Simulation summary

- Sc8Ag (I4/mmm): DFT (r2SCAN) μ<sub>0M</sub> 0.088 T, P(E<sub>F</sub>) 32 %
- SrMnF<sub>4</sub> (Cmc2<sub>1</sub>, no. 36): r2SCAN+U magnetic moment 0.00 μB per atom
- YCoRuB<sub>2</sub> (I-4m2, no. 119): DFT (r2SCAN) real permittivity ε′ at 633 nm 2.6, ε<sub>2</sub> at 633 nm 14
- TlHgAuS<sub>2</sub> (P2/c, no. 13): r2SCAN+rVV10 shifted to the HSE06 gap n(0) 3.00, ε<sub>∞</sub> 9.02, real part of the complex refractive index at 589 nm 3.61, double refraction at long wavelengths 0.303, birefringence Δn at 589 nm 0.767, direct optical absorption onset E<sub>onset</sub> at 1 μm⁻¹ 1.62 eV
- CsKZn<sub>2</sub>Cl<sub>6</sub> (C2/c, no. 15): hybrid DFT (HSE06) theoretical min. direct gap 5.80 eV, theoretical band gap in the presence of spin-orbit coupling 5.79 eV
- BaLa<sub>2</sub>F<sub>8</sub> (C2/m, no. 12): DFT (r2SCAN) hole effective mass at 3° from the normal to the bc plane 4.1 m₀, hole mass along the b-axis 7.2 m₀, m<sub>h</sub> at 3° to [001] 14 m₀
- Ni<sub>12</sub>SnSb<sub>3</sub> (P4/mmm, no. 123): DFT (r2SCAN) density of states at the Fermi level 0.76 per eV per atom
- Sr<sub>2</sub>PdAuAs<sub>2</sub> (P-6m2, no. 187): DFT (r2SCAN) DOS at E<sub>F</sub> with SOC 0.20 per eV per atom
- TlAgBaI<sub>4</sub> (P2<sub>1</sub>/m, no. 11): r2SCAN+rVV10 magnitude of the Ba quadrupole coupling constant 38.1 MHz, highest ν<sub>NQR</sub>(Ba) 20.7 MHz
- caesium cobaltinitrite (Fm-3, no. 202): r2SCAN+U volume 16.1 A^3/atom
- Ca<sub>2</sub>Ir<sub>3</sub>PdSn<sub>4</sub> (P-4m2, no. 115): DFT (r2SCAN) unscreened Drude plasma energy 3.71 eV, minimum unscreened plasma energy over polarizations 2.52 eV, lowest plasmon energy ħω_pl 12.83 eV, plasmonic quality factor −ε<sub>1</sub>/ε<sub>2</sub> at 633 nm 0.73, solar absorptance at zero transmittance 37 %, T<sub>vis</sub> of a 10 nm film 39 %
- Ho2Co2Al (Immm): DFT (r2SCAN) formation enthalpy -0.32 eV per atom